First-principles data

When CoGeSi (space group Pnma, orthorhombic) ([010] axis strained by +2%, remaining dimensions unchanged) is calculated with N12, the DOS near E<sub>F</sub> (about ±0.4 eV) is 0.595 states/eV per atom, the strain energy per atom is 3.397 meV per atom and the axial stress under uniaxial loading (tensile positive) is 4.131 GPa.

When Mo<sub>3</sub>S<sub>2</sub>Se<sub>6</sub>V (space group P3m1, trigonal) is calculated with r2SCAN+rVV10, the DOS near E<sub>F</sub> (about ±0.4 eV) is 0.499 states/eV per atom, the spin polarization P close to the Fermi level is 16.73 % and the maximum atom-resolved spin moment is 1.149 μB.

When Al<sub>5</sub>IrNi<sub>3</sub>Ru (space group P-1, triclinic) (P-1 atomic arrangement with 33% mixed pairs) is calculated with HSE, the DOS near E<sub>F</sub> (about ±0.4 eV) is 0.357 states/eV per atom.

We ran rev-vdW-DF2 on hafnium molybdenum tin selenide (HfMoSn2Se8) (space group C2/m) (-2.25% equibiaxial strain in (010)) and found that its DOS near E<sub>F</sub> (about ±0.4 eV) is 0.501 states/eV per atom, its spin polarization P close to the Fermi level is 2.68 %, its maximum atom-resolved spin moment is 0.149 μB, its strain energy per atom is 6.611 meV per atom and its mean biaxial stress (tension positive) is -1.929 GPa.